Computed values

A sheet of In2SeS in R3m (4 layers) was studied in PET-OMat-S+D3(BJ) (machine-learned potential), where its cleavage energy Ecl equals 0.31 J/m2.

Within PBE+D4, the (110) surface of CaSO4 in F-43m (9.0 Å film) is found to have an E_vac − E_CBM of 2.62 eV.

Within SCAN, Pd substituting for Cu in AgCuAl6 in Pmmm (1 in 4) (remark: doubtful) is found to have an electronic DOS in a window of about ±0.4 eV centered on the Fermi energy of 0.303 states/eV per atom.

Within MACE-MPA-0 (machine-learned potential), the (100) rutile IrO2 surface (t_film = 6.7 Å) is found to have a surface formation energy of 1.70 J/m2.

Within DFT (PBEsol), LaNi4Pt in Cmmm is found to have an electronic DOS in a window of about ±0.4 eV centered on the Fermi energy of 1.049 states/eV per atom, a spin polarization around the Fermi energy of -25.71 %, a highest spin magnetic moment among all atomic sites of 0.325 μB and an E_mix (ref. LaNi5 and LaPt5, both P6/mmm) of -80.03 meV/atom.

Within hybrid DFT (HSE06), tetragonal ordered Sc0.5In0.5N in P4/mmm is found to have a calculated band gap of 1.81 eV.

A C atom occupying a Ge lattice site (C_Ge) (site 3 of 3) in rhombohedral ordered Ge0.1875Si0.8125 in R3m (substituted fraction x = 1/6) was studied in DFT (r2SCAN), where its a-axis length equals 7.653 Å, its length of lattice vector c equals 18.72 Å, its average bond length at the dopant site (4 nearest neighbors) equals 2.063 Å and its relative change in volume per atom equals -3.779 %.

A two-dimensional (2D) nanosheet of monoclinic GaIn3SSe3 in Pm (1-layer slab) was studied in DFT (LDA) (remark: doubtful), where its E_vac − E_CBM equals 4.62 eV.

Within HSE06+D3(BJ), SnGe2SiO8 in Cmm2 is found to have a calculated max. energy gap near EF of 3.283 eV and a calculated energy of the lowest unoccupied state relative to the highest occupied state of 3.283 eV.

the (100) monoclinic P2Ta surface in C2/m (t_film = 11.6 Å) was studied in DFT (PBEsol), where its work function φ equals 3.89 eV.

the (110) chalcopyrite CuInTe2 surface (t_film = 4.5 Å) was studied in DFT (PBE), where its E_vac − E_CBM equals 3.89 eV.

Within PBE+U, the (010) surface of TiIrO4 in P21/c (9.7 Å film) is found to have a VBM depth below vacuum of 6.16 eV.

the (111) L12 Fe3Pt surface (t_film = 4.3 Å) was studied in DFT (PBE), where its electronic DOS in a window of about ±0.2 eV centered on the Fermi energy equals 1.219 states/eV per atom, its spin polarization around the Fermi energy equals -62.14 % and its highest spin magnetic moment among all atomic sites equals 2.899 μB.

Within DFT (PBEsol), a (001) film of Ba2SnO4 (about 13 Å thick, with Pb for the outermost Ba) is found to have an E_vac − E_CBM of 2.47 eV.

Within DFT (LDA), a Hg atom occupying a Zn lattice site (Hg_Zn) in zincblende OZn (substituted fraction x = 1/16) (remark: doubtful: it includes the strain energy of another functional's geometry) is found to have a substitution energy of 2.70 eV.

the (11-20) rhombohedral ordered Ca0.5Sr0.5F2 surface in R-3m (t_film = 7.9 Å) was studied in PET-OMAD-S (machine-learned potential), where its surface formation energy equals 0.57 J/m2.